compound, space group, case, functional, remark, result
detachment of trimethylenemethane from Ru(tmm)(CO)2 to form Ru(CO)2 on Ru(0001) (reactant and both products adsorbed), -, tmm: trimethylenemethane, harmonic transition-state theory on r2SCAN+rVV10//rev-vdW-DF2, the same calculation in rev-vdW-DF2 missed its lab check on barriers; a ligand is bound by another atom than usual; the saddle has no imaginary mode on a rigid slab, "log10 kb (s⁻¹ per site, unit coverages) at 300 °C 4.5"
clean Ge(100)-p(2×2) with buckled dimers, -, "reaction SiH3* → SiH2* + H* (further dissociation; following SiH3(NiPr2) → SiH3* + NiPr2*; the grafted Si is bonded to one Ge of the surface), 1.28 nm² supercell", RPBE//r2SCAN+rVV10, not checked against measurements; a lower path may exist; a spin crossing wasn't calculated; a state may be no true minimum; a structure isn't fully relaxed; its electronic state is in doubt, reverse barrier 0.76 eV
breaking of the Si–N bond by two molecules of aqueous HF in a Si(NH2)(OH)2-NH2 cluster representing silicon nitride, -, "3 additional explicit water molecules, 1 M preassociated etchant, associative pathway", ωB97M-V/SMD//B3LYP-D4, this method missed its lab check, third-intermediate (adduct) electronic energy relative to the reactants at infinite separation -203.2 kJ/mol; electronic energy of the fourth transition structure (breaking of the Si–N bond) measured from the reactants at infinite separation -151.2 kJ/mol; electronic energy ΔE of the product complex referenced to the free reactants -204.7 kJ/mol
"AlN (wurtzite), Sr content 12.5% and Si content 12.5% of cation sites", -, "unstressed, one Al36Sr6Si6N48 SQS, uniform polarity inversion across the flat-layer hexagonal state", r2SCAN+rVV10, this method missed its lab check; real films switch at far lower fields, "forward intrinsic coercive field (maximum-slope estimate from the switching path) 41.7 MV/cm; intrinsic coercive field from the maximum slope of the switching path, backward 39.7 MV/cm"
"SiO2(101) (α-cristobalite, single SiOH: 4.9 nm⁻²)", -, "C atom (in C12H14O3Y; bonded to 3 H and C; one of 2 alike) of the adsorbed product of the step O-Y(MeCp)2* + O3 → O-Y(MeCp)(MeCpO3)* (earlier: Y(MeCp)3 binds at O-H and loses MeCp as MeCpH), at a coverage of 0.61/nm²", HSE06 ΔSCF on r2SCAN+rVV10 geometries, "its lab check passed, but had no case like this; the product may have lower forms", "C 1s BE (vs. E_vac of the adsorbate-free surface, one-point calibration to experiment) 290.14 eV"
hydroxylated β-Ga2O3(010) surface with 5.8 terminal and 5.8 bridging OH groups per nm², -, "O atom (in C2H6GaO3; bonded to 2 O; accepting an H bond from O) of the adsorbed product of the step O-GaMe2* + O3 → O-GaMe(OOOMe)* (earlier: GaMe3 binds at O-H and loses Me as CH4), at a coverage of 0.73/nm²", HSE06 ΔSCF on r2SCAN+rVV10 geometries, "its lab check passed, but had no case like this; the product may have lower forms; less sure, as electrons probably drifted into a level that the hole pulls down", "O 1s BE (vs. E_vac of the adsorbate-free surface, one-point calibration to experiment) 539.97 eV; O 1s relative binding energy (substrate line set to zero) 4.22 eV"
amorphous Ga-Zn oxide (Ga:Zn = 5:1), -, "O atom (bonded to 2 Ga and 1 Zn; 2.87 Å from the defect) at an O vacancy holding one H (charge -1; as H on metal; the missing O was bonded to 3 Ga; nearest metals Ga at 1.8 Å, Ga at 1.8 Å, Ga at 1.9 Å, Zn at 3.6 Å and Ga at 3.6 Å)", HSE06 on r2SCAN geometries, such values missed their lab check; a learned potential made the glass; metals trap two of the electrons, ¹⁷O quadrupole coupling C_Q (eQV_zz/h) 5.34 MHz
clean (-111) surface of monoclinic HfO2, -, "one impact of a neutral 25 eV Ne atom, at normal incidence, lateral offsets 0.80 Å from O (1.2 Å down from the top) and 1.59 Å from Hf (1.2 Å down from the top), surface at 0 K, at F_max on the projectile", PBEsol on r2SCAN geometries, "not checked against measurements; one trajectory, not a mean", potential energy change ΔE_pot from the resting slab and far-off projectile 10.28 eV
HfZrO4, Pc, "Sr on Hf's site next to Ti on Hf's site, polar orthorhombic phase, Hf and Zr in alternate (001) planes, charge -2, atom: O with 1 Ti at 1.79 Å, 1 Zr at 2.20 Å and 1 Sr at 2.45 Å, 1.8 Å from the defect", r2SCAN ΔSCF, such values missed their lab check, "O 1s core-level shift relative to the same site in the perfect crystal -0.38 eV; O 1s binding energy minus its site-averaged value in the defect-free lattice -0.60 eV; O 1s BE shift due to initial-state effects, relative to the same lattice site in the pristine bulk -0.04 eV; final-state term of the O 1s CLS (referenced to the equivalent site in the defect-free bulk) -0.34 eV"
GaSb (gallium antimonide), F-43m, "under uniaxial strain perpendicular to (111), in-plane lattice parameters fixed", r²SCAN, on a k-mesh that may miss the band edges, theoretical Eg at 0% strain in tension 0.38 eV; theoretical Eg at 1.2% strain in tension 0.26 eV; theoretical Eg at 3% strain in tension 0.09 eV; theoretical Eg at 6% strain in tension 0.00 eV; theoretical Eg at 9% strain in tension 0.00 eV; theoretical Eg at 12% strain in tension 0.00 eV
CH3CHCH2* → CH2CHCH2* + H* on Ir(100), -, -, optB88-vdW//rev-vdW-DF2, the same calculation in rev-vdW-DF2 missed its lab check, "barrier height from the adsorbed reactant to the transition state 0.41 eV; Ea,app (from the gas-phase reactant) -1.24 eV"
reaction Rh(C2H4)2(acac)* → Rh(CH3C(O)CHC(CH2)O)(C2H4)2* + H* on Rh(111) precovered with 10.2 H per nm², -, "1.57 nm² cell, acac: acetylacetonate", r2SCAN+rVV10//rev-vdW-DF2, the same calculation in rev-vdW-DF2 missed its lab check on clean surfaces' barriers; any barrier to entering the layer is left out; the slab's lower magnetic state isn't used, "Ea,app (from the gas-phase reactant) -2.31 eV"
hydroxylated α-Al2O3(1-102) substrate with 4.1 × 10¹⁴ terminal and 4.1 × 10¹⁴ bridging OH groups per cm², -, "surface Al atom (bonded to 5 O, and to Cl of the adsorbate; 1.6 Å below the adsorbate-free surface's top heavy atom) beside reacted SiH2Cl2 (split into ClH2Si (on O) and Cl (on Al)), at a coverage of 0.82/nm²", r2SCAN+rVV10, other products may be lower, shortest Al–O bond length 1.78 Å; maximum Al–O bond length 2.02 Å; distance from surface Al to the bonded Cl atom of the adsorbate 2.35 Å
AlN (aluminum nitride), -, "Ge_Al–Y_Al pair, charge 0, spin 1/2, about C1 symmetry, nucleus: Al with 4 N at 1.87 to 1.89 Å, 3.17 Å from the atom with the most spin", r2SCAN on HSE06 geometries, this charge is never the stable one; the isotropic part lacks core polarization, ²⁷Al isotropic hyperfine coupling constant 29.8 MHz; axial part b of the aluminum-27 hyperfine interaction (A∥ = A_iso + 2b) 2.28 MHz
amorphous In-Ga-Zn-O (In:Ga:Zn = 1:2:1), -, "In atom (bonded to 5 O; to 6 O without the defect; 3.36 Å from the defect) at an O vacancy (charge 0; the missing O was bonded to 1 In and 2 Ga; nearest metals Ga at 1.4 Å, Ga at 1.5 Å, In at 3.3 Å, In at 3.4 Å and Ga at 3.5 Å)", HSE06 on r2SCAN geometries, "such values missed their lab check, which had only other elements; a learned potential made the glass; includes a lasting rearrangement of the glass", quadrupole coupling constant C_Q of ¹¹⁵In -320 MHz
rutile-based superlattice of TiO2 and HfO2 layered parallel to the (101) plane, -, "alternating blocks of 3 and 1 cation layers, unstressed cell, P21/c, crystallographic axes of ideal rutile", LDA, not checked against measurements; the rutile cell can't hold a distortion that may lower it, a-axis length 4.602 Å; b-axis lattice constant 4.623 Å; c-axis lattice constant 2.991 Å; cell volume per formula unit 31.82 Å³; maximum deviation from 90° of the angles between lattice vectors 0.1 °
vacancy on the Si site with added H near the Si2N2O/Si(001) interface, -, distance from interface 1 into the Si: 3.5 Å, HSE06, one site in one model; a broken-symmetry spin state; not checked against measurements, "E(products) − E(reactants) for passivation by atom exchange with molecular H2, with εF at silicon midgap -1.01 eV"
MgSe4Zn3, P-43m, "Ir_Mg, ordered alloy", DD-RSH-CAM, -, PL band width W(300 K) for electron capture by the +1 state 0.37 eV
orthorhombic Sb2Se3, Pnma, interstitial Ar, r2SCAN+rVV10, the guest may have taken a host atom's site, "Q_Bader(Ar), q = +2 -0.05 e"
a-In-Zn-O (cation ratio In:Zn = 1:2), -, "O atom (neighbours In at 2.09 Å (which has 5 O), In at 2.22 Å (6 O), In at 2.29 Å (6 O), In at 2.31 Å (6 O)), quenched, defect-free, sample ID 6", HSE06 ΔSCF on r2SCAN geometries, not checked against measurements; a learned potential made the glass, O 1s binding energy relative to the average for oxygen in the defect-free film -0.21 eV
Rh2Si, Pnma, "structure type Co2Si, lattice parameters b < a < c, [010] tensile test under uniaxial stress conditions", RPBE, -, true stress at 1% tensile strain 1.94 GPa; true stress at 2.5% tensile strain 4.70 GPa; true stress at 5% tensile strain 8.84 GPa; true stress at 7.5% tensile strain 12.0 GPa; true stress at 10% tensile strain 14.4 GPa
SiH2F(a) → SiH2(a) + F(a) on CoSi2(110)-Co/Si, -, -, harmonic transition-state theory on r2SCAN+rVV10//rev-vdW-DF2, the same calculation in rev-vdW-DF2 missed its lab check on barriers, "base-10 logarithm of the forward reaction rate constant in s⁻¹ at 200 °C 3.5; base-10 logarithm of the forward reaction rate constant in s⁻¹ at 300 °C 5.2; base-10 logarithm of the forward reaction rate constant in s⁻¹ at 400 °C 6.3; log10 kb (s⁻¹ per site, unit coverages) at 300 °C 6.3"
H-decorated V_S near the interface between amorphous HfO2 and monolayer MoS2, -, "1.5 Å inside the MoS2 monolayer, measured from interface 1", r2SCAN+rVV10, one site in one model; a nearby site is lower; a lower state of another sort isn't counted; a broken-symmetry spin state; the passivant doesn't stay bonded at the defect; its depth differs with its charge; not checked against measurements, "binding energy of H relative to a free H atom (positive if bound), charge state -1 before and after binding 3.05 eV; binding energy (positive if bound) relative to a free H atom, Fermi level at the CBM of monolayer MoS2 3.05 eV"
a-In-Zn-O (cation ratio In:Zn = 5:1), -, "O atom (bonded to 3 In; 3.62 Å from the defect) at an O vacancy (charge 0; the missing O was bonded to 4 In; nearest metals In at 1.9 Å, In at 2.3 Å, In at 2.5 Å, In at 2.7 Å and Zn at 3.1 Å)", LAK on r2SCAN geometries, such values missed their lab check; a learned potential made the glass; it may ionize in a larger cell, ¹⁷O quadrupole coupling C_Q (eQV_zz/h) 4.57 MHz
NbC (niobium monocarbide), Fm-3m, "V_C–B complex, B adjacent to 6 Nb", r²SCAN, -, B Bader charge -1.52 e; B Bader volume 11.4 Å³
amorphous In-Ga-Zn oxide (In:Ga:Zn = 2:3:1), -, "O atom (bonded to 1 In and 2 Ga; 2.61 Å from the defect) at an O vacancy holding one H (charge -1; as H on metal; the missing O was bonded to 1 In, 2 Ga and 1 Zn; nearest metals Zn at 1.6 Å, Ga at 2.0 Å, Ga at 2.1 Å, In at 2.5 Å and Ga at 2.9 Å)", LAK on r2SCAN geometries, "such values missed their lab check; a learned potential made the glass; it may ionize in a larger cell; metals trap two of the electrons, and in HSE06 such forms are almost never as stable as charge +1", ¹⁷O quadrupole coupling C_Q (eQV_zz/h) 4.92 MHz
Si (silicon), -, "Bi_Si–Va_Si pair, q = 0, S = 1/2, approximate Cs symmetry", DD-PBE0 on HSE06 geometries, the ground state is unsure; may be spin-contaminated, sum of Bi atomic spin populations 0.01 electrons; sum of Si atomic spin populations 0.99 electrons
amorphous In-Ga-Zn-O (In:Ga:Zn = 2:1:3), -, "Zn atom (bonded to 4 O; 3.06 Å from the defect) at an O vacancy (charge +2; the missing O was bonded to 1 In and 3 Zn; nearest metals Zn at 1.9 Å, Zn at 2.1 Å, In at 2.5 Å, Zn at 2.6 Å and Zn at 3.1 Å)", HSE06 on r2SCAN geometries, such values missed their lab check; a learned potential made the glass, electric quadrupole interaction constant C_Q(⁶⁷Zn) -13.2 MHz
rutile titania, P4_2/mnm, "Re_Ti, spin magnetic moments of 3 and 4 μB in charge states 0 and -1, respectively", HISS, the spin is unsure; depends on the cell's size, mass-weighted atomic displacement between the relaxed 0 and -1 charge states 1.35 amu^½ Å; peak atomic displacement for the 0/-1 charge-state pair 0.11 Å
MgO (magnesia), -, "B_Mg–Va_O pair, charge +2, spin 1/2, about Cs symmetry, nucleus: Mg with 5 O at 2.03 to 2.10 Å, with the most spin", r2SCAN on HSE06 geometries, -, ²⁵Mg quadrupolar coupling constant CQ 3.96 MHz; integrated spin magnetization in the atom's Voronoi volume 0.157 electrons
diamond (carbon), -, "Al_C–B_C pair, defect charge -1, point group C3v", r²SCAN, -, average B–C bond length over 3 bonds to the defect B 1.530 Å; net spin magnetic moment 1 μ_B
pristine TiN(100) surface, -, "reaction SiMe3(NHSiMe3) → SiMe3* + NHSiMe3* (dissociative adsorption), 1.16 nm² supercell", r2SCAN+rVV10, not checked against measurements; its electronic state is in doubt, "precursor-state adsorption energy before reaction (negative = bound) -1.00 eV; reaction energy ΔE, separated reactants → product -0.62 eV; energy of reaction from isolated reactants to product, at the best site identified -1.02 eV"